Computed values

## SiI/Cu(111) adsorption system
rev-vdW-DF2 results
minimum bond length from adsorbed-species silicon to surface copper: 2.27 Å
Si–I bond distance in the adsorbate: 2.46 Å